DFT results

Q: What does DFT-PBEsol give for the potassium thallium copper chloride KTlCu2Cl4 (space group I222)?
A: The calculated electronic band gap is 2.4 eV.

Task: estimate the HSE03 result for the (11-20) surface of Mg3Pd4Al2 (space group P-3m1) (8.7 Å film).
Answer: calculated electronic band gap 0.0 eV

Task: estimate the PET-MAD-S 1.6 (machine-learned potential) result for V(As)^{0} in francium arsenide Fr3As (space group P6_3/mmc) (24-atom cell, As-rich).
Answer: formation enthalpy 2.1 eV

Task: estimate the DFT-PBEsol result for intermetallic Co7Ni (space group Fm-3m).
Answer: DOS near E_F (about ±0.4 eV) 1.125 states/eV per atom, spin polarization around the Fermi energy -62.89 %, maximum site-projected spin moment 1.622 Bohr magnetons and ΔH_mix from the Fm-3m end members Ni and Co -2.770 meV/atom

Task: estimate the DFT-PBEsol result for As substituting for Se in CdHg2S2Se (space group Cmc21) (1 in 6).
Answer: calculated electronic gap between occupied and empty levels 0.000 eV

Measurements on undoped ZnSe0.5Te0.5 (alloy, F-43m) find a band gap of 2.3 eV.
Q: What does hybrid DFT (HSE06) give for V(Te)^{0} (site 3 of 4) in ordered ZnSe0.5Te0.5 (space group P3m1) (48-atom cell)?
A: The calculated largest energy gap near the Fermi level is 1.323 eV and the calculated electronic gap between occupied and empty levels is 1.323 eV.

Task: estimate the DFT-PBEsol result for a (100) surface slab of intermetallic MgAg2Cu (about 10 Å thick ({110} on the underlying tetragonal axes), with Au for the outermost Ag).
Answer: DOS near E_F (about ±0.2 eV) 0.347 states/eV per atom

Q: What does DFT-PBEsol give for P(S) (next to 1 Hf) in Ba2HfOS3 (space group Immm) (1 in 15)?
A: The ΔE_sub is 3.1 eV.

Task: estimate the DFT (LDA) result for intermetallic Y5Sn3 (101) (space group I4/mcm) (8.1 Å film) (remark: doubtful: it includes the strain energy of another functional's geometry).
Answer: γ_surf 1.1 J m⁻²

Q: What does DFT (r2SCAN) give for Cu(i)^{0} in LaCu4AsP2 (space group P4/nmm) (32-atom cell)?
A: The DOS near E_F (about ±0.4 eV) is 0.145 states/eV per atom.

Q: What does DFT-PBEsol give for TlAlPo2 (100) (space group I4/mcm) (8.6 Å film)?
A: The γ_surf is 0.2 J m⁻².

Q: What does DFT-PBEsol give for the hafnium vanadium cobalt silicide Hf3VCo4Si4 (space group Pm)?
A: The cell volume per atom is 13 A^3/atom.